Compound  Space group  System  lab value  Theory  Remark  Workfunction [eV]
elemental silver (Ag)  -  slab cut parallel to the (001) plane, about 12 Å thick  -  DFT (r2SCAN)  -  4.2
Mg3Sc  -  slab cut parallel to the (111) plane, about 8 Å thick  -  revPBE  -  3.6
HfVN2  P-6m2, #187  (11-20) surface, 5.3 Å film  -  DFT-LDA  -  3.0
ordered PdGe0.5Si0.5  Pmn21, #31  (100) surface, 7.0 Å film  -  DFT (PBEsol)  -  4.6
Nb3Mo4  C2/m, #12  (100) surface, 10.1 Å film  -  DFT (PBE)  -  4.1
CaC2-type lutetium dicarbide  -  (100) surface, 3.5 Å film  -  DFT (r2SCAN)  -  3.7
CCOC (Ca2CuO2Cl2)  I4/mmm, #139  (100) surface, 3.8 Å film  -  DFT (r2SCAN)  -  5.3
ZrSnS2Se2  P2/m, #10  two-dimensional structure, 1 layer  -  PBE+rVV10L  doubtful  6.2
rutile vanadium(IV) oxide  P42/mnm, #136  (100) surface, 4.5 Å film  VO2 (P21/c): work function = 4.81 eV  DFT-LDA  -  5.7
SnSb2Se2Te2  R3m, #160  two-dimensional structure, 2 layers  -  r²SCAN+rVV10  doubtful  4.2
carbon (C)  -  substitutional B in a sheet, 12.5% B  -  DFT (PBEsol)  -  5.5
PtPdSi2  Pmn21, #31  (100) surface, 8.8 Å film  -  DFT (PBEsol)  -  4.9